DFT results

Within rSCAN, the (100) surface of ScVSi2 [Pmn21] (3.6 Å film) is found to have an ionization potential (IP) of 4.31 eV.